DFT results

Calculations on Ni substituting for Sc (Ni_Sc) in pyrochlore scandium disilicate with r2SCAN with HSE06 band edges yield a (1+/0) CTL above the VBM of 0.30 eV, a (1+/0) CTL below the CBM of 5.37 eV, a (0/1-) CTL above the VBM of 1.35 eV, a (0/1-) CTL below the CBM of 4.32 eV, a (1-/2-) CTL above the VBM of 4.63 eV and a (1-/2-) CTL below the CBM of 1.04 eV. With r2SCAN with HSE06 band edges, we obtain for Ti on Al's site in CaAlSiO4F (C2/c) a (1+/0) CTL above the VBM of 3.73 eV, a (1+/0) CTL below the CBM of 3.53 eV, a (0/1-) CTL above the VBM of 5.97 eV, a (0/1-) CTL below the CBM of 1.29 eV, a (1-/2-) CTL above the VBM of 7.09 eV and a (1-/2-) CTL below the CBM of 0.18 eV.